According to r2SCAN+rVV10 on r2SCAN geometries, the recoil ejection of H from the surface of aminated m-HfO₂(001) holding bridging NH₂ and bridging OH at 3.8 and 3.8 per nm² respectively (H recoil perpendicular to and away from the surface, site 1.39 Å below the outermost atom, 1 H–O surface bond, cell area 1.06 nm², 0 K) (remark: not checked against measurements) has a frozen-geometry removal energy E_rem of neutral H of 5.26 eV.
According to RPBE on r2SCAN geometries, the recoil ejection of H from the surface of amorphous InGaZnO₄ bearing OH, in a rearranged configuration (outermost H atom with 1 H-O bond to the surface, recoil along the outward surface normal, 1.16 nm² cell, 0 K) (remark: not checked against measurements; a learned potential made the glass) has a frozen-geometry removal energy E_rem of neutral H of 4.94 eV.
At the r2SCAN+rVV10 on r2SCAN geometries level, the recoil ejection of SiBr from the surface of Br-modified Si(100) (3.4 Br atoms/nm² added to the clean p(2×2) buckled-dimer surface) (1.18 nm² cell, 0 K, initial velocity along the outward normal given to the whole SiBr unit, which is anchored by 3 Si-Si bonds and whose Si sits 2.08 Å below the top atom) (remark: the same calculation in r2SCAN missed its lab check on differences between elements' cohesive energies) shows an unrelaxed removal energy of neutral SiBr (all atoms fixed) of 6.38 eV.
According to r2SCAN+rVV10 on r2SCAN geometries, the recoil ejection of CuH from the surface of clean Cu(111) + 1.5 H/nm² (kick along the outward normal to the group CuH as a whole with ligands that it shared with its neighbours, which has 9 Cu-Cu and 2 H-Cu bonds to the surface and whose Cu lies 0.96 Å below the highest atom, 0.66 nm² cell at 0 K) (remark: the same calculation in r2SCAN missed its lab check on differences between elements' cohesive energies) has an unrelaxed removal energy of neutral CuH (all atoms fixed) of 5.13 eV.
At the RPBE on r2SCAN geometries level, the recoil ejection of TiCl4 from the surface of TiN(100) with 3 Cl substituted for each N at 2.8 per nm², from the bare surface (TiCl₄ incl. shared ligands, outward surface-normal kick, 1 Ti-N, 4 Cl-Ti surface bonds, Ti 0.48 Å below the top atom, 0.71 nm² cell, 0 K) (remark: not checked against measurements) shows an unrelaxed removal energy of neutral TiCl₄ (all atoms fixed) of 5.40 eV.
According to r²SCAN, the recoil ejection of Cl from the surface of initially bare cubic TaN(100), then modified (added Cl: 10.4 per nm²) (outermost Cl atom with 1 Cl-Ta bond to the surface, recoil along the outward surface normal, 0.77 nm² cell, 0 K) (remark: not checked against measurements; r2SCAN probably overstates the slab's magnetism) has a frozen-geometry removal energy E_rem of neutral Cl of 4.75 eV.
According to r2SCAN+rVV10 on r2SCAN geometries, the recoil ejection of Ga from the surface of GaAs(100)-(2×2), ending in As-S pairs (outward normal recoil of Ga (3 Ga-As, 1 Ga-S surface bonds, depth 1.50 Å below the top atom), cell area 1.28 nm², 0 K) (remark: not checked against measurements) has a frozen-geometry removal energy E_rem of neutral Ga of 6.70 eV.
At the HSE06 on r2SCAN geometries level, the recoil ejection of AlF3 from the surface of fluorinated α-Al2O3(0001), with 15.3 bridging F per nm² (kick along the outward normal to the group AlF3 as a whole with ligands that it shared with its neighbours, which has 3 Al-O and 3 F-Al bonds to the surface and whose Al lies 0.84 Å below the highest atom, 1.37 nm² cell at 0 K) (remark: not checked against measurements) shows an unrelaxed removal energy of neutral AlF₃ (all atoms fixed) of 8.51 eV.